formula & system & theory & remark & result \\
\hline
bcc Mo(110) / 3 atomic planes of O-terminated monoclinic MoO2(010) / bcc Mo(110) junction & listed from the bottom up, matched at 12:3:12 surface cells, strained by up to 2.8%, each crystal's close-packed rows turned from the last one's by 12° then 12° & DFT (r2SCAN) & this method missed its lab check; an idealized interface; a layer is distorted or partly rebuilt; a lower structure may exist & work of adhesion (between the MoO2 and the upper Mo) 3.21 J/m² \\
hcp Ru(0001) – CsCl-type ScAl(110) heterointerface & listed from the bottom up, matched at 10:4 surface cells, strained by up to 0.9%, each crystal's close-packed rows turned from the last one's by 6° & DFT (r2SCAN) & this method missed its lab check; an idealized interface & work of adhesion (between the lower Ru and the upper ScAl) 4.12 J/m² \\
fcc Rh(111)–fcc Rh(111) contact with a bcc Ta(110) interlayer 4 monolayers thick & listed from the bottom up, matched at 11:9:11 surface cells, strained by up to 0.4%, each crystal's close-packed rows turned from the last one's by 5° then 5°, the two leads aligned & RPBE & the same calculation in r2SCAN missed its lab check; an idealized interface & work of adhesion (between the Ta and the upper Rh) 4.79 J/m² \\
the bcc Mo(110) / L12 Zr3Al(111) junction & listed from the bottom up, matched at 18:4 surface cells, strained by up to 2.3%, close-packed rows parallel & DFT (r2SCAN) & this method missed its lab check; an idealized interface & work of adhesion (between the lower Mo and the upper Zr3Al) 4.21 J/m² \\
coincidence interface of tetragonal MoSi2(110) with N-terminated TiN(111) & matched at 4:9 surface cells, rotated by 0.1°, TiN strained by 0.9% and 0.6% & RPBE & the same calculation in r2SCAN missed its lab check; an idealized interface; a lower structure may exist & work of adhesion 1.73 J/m²; work of separation (each face keeping its interfacial atoms) 2.51 J/m² \\
the coincidence interface of NiAl(110) with Ta-terminated WC-type TaN(0001) & matched at 13:20 surface cells, rotated by 16.1°, TaN strained by 1.5% and -0.6% & DFT (r2SCAN) & this method missed its lab check; an idealized interface & work of adhesion 4.13 J/m² \\
Ag(111)/Ir(111) interface between fcc Ag and fcc Ir & listed from the bottom up, matched at 12:13 surface cells, strained by up to 1.3%, each crystal's close-packed rows turned from the last one's by 16° & DFT (r2SCAN) & this method missed its lab check; an idealized interface & work of adhesion (between the lower Ag and the upper Ir) 2.44 J/m² \\
bcc Mo(110) / 4 atomic planes of bcc Ta(110) / hcp Ru(0001) junction & listed from the bottom up, matched at 5:5:6 surface cells, strained by up to 2.6%, each crystal's close-packed rows turned from the last one's by 0° then 19° & DFT (r2SCAN) & this method missed its lab check; an idealized interface & work of adhesion (between the lower Mo and the Ta) 6.01 J/m²; work of adhesion (between the Ta and the upper Ru) 5.13 J/m² \\
bcc Mo(110) / Zr-terminated CrB-type ZrSi(010) junction & listed from the bottom up, matched at 12:6 surface cells, strained by up to 1.7%, close-packed rows parallel & DFT (r2SCAN) & this method missed its lab check; an idealized interface; it has moments that may be an artifact & work of adhesion (between the lower Mo and the upper ZrSi) 3.28 J/m² \\
fcc Cu(111) / bcc W(110) junction & listed from the bottom up, matched at 9:7 surface cells, strained by up to 1.3%, each crystal's close-packed rows turned from the last one's by 7° & DFT (r2SCAN) & this method missed its lab check; an idealized interface & work of adhesion (between the lower Cu and the upper W) 3.84 J/m² \\
hcp Ru(0001) / 1 atomic plane of rock-salt TiN(001) / hcp Ru(0001) junction & listed from the bottom up, matched at 16:11:16 surface cells, strained by up to 2.1%, each crystal's close-packed rows turned from the last one's by 4° then 4° & DFT (PBEsol) & the same calculation in r2SCAN missed its lab check; an idealized interface; a layer is distorted or partly rebuilt; a lower structure may exist & work of adhesion (between the TiN and the upper Ru) 2.75 J/m² \\
C54 TiSi2(001) / 3 atomic planes of Ta-terminated rock-salt TaN(111) / bcc Mo(110) junction & listed from the bottom up, matched at 6:14:16 surface cells, strained by up to 2.5%, each crystal's close-packed rows turned from the last one's by 18° then 0°, with a the shortest axis and c the longest & RPBE & the same calculation in r2SCAN missed its lab check; an idealized interface & work of adhesion (between the lower TiSi2 and the TaN) 3.82 J/m²; work of adhesion (between the TaN and the upper Mo) 5.13 J/m² \\
the fcc Ir(111) / Rh2Si-terminated MnP-type RhSi(101) junction & listed from the bottom up, matched at 12:3 surface cells, strained by up to 1.8%, close-packed rows parallel & DFT (PBEsol) & the same calculation in r2SCAN missed its lab check; an idealized interface & work of adhesion (between the lower Ir and the upper RhSi) 3.91 J/m² \\
fcc-Cu(111)/rs-TaC(001)/fcc-Cu(111) with a 4-atomic-layer TaC film & listed from the bottom up, matched at 9:5:9 surface cells, strained by up to 1.3%, each crystal's close-packed rows turned from the last one's by 16° then 16°, the two leads aligned & DFT (r2SCAN) & this method missed its lab check; an idealized interface & work of adhesion (between the TaC and the upper Cu) 1.88 J/m² \\
HCP Ru (0001)/rock-salt TaN (001) (4 atomic planes)/HCP Ru (0001) stack & listed from the bottom up, matched at 15:10:15 surface cells, strained by up to 1.8%, each crystal's close-packed rows turned from the last one's by 4° then 4° & DFT (PBEsol) & the same calculation in r2SCAN missed its lab check; an idealized interface & work of adhesion (between the TaN and the upper Ru) 3.82 J/m² \\
fcc Cu(111) / Zr-terminated CuAl2-type Zr2Si(110) junction & listed from the bottom up, matched at 13:3 surface cells, strained by up to 1.4%, each crystal's close-packed rows turned from the last one's by 11° & RPBE & the same calculation in r2SCAN missed its lab check; an idealized interface & work of adhesion (between the lower Cu and the upper Zr2Si) 2.36 J/m² \\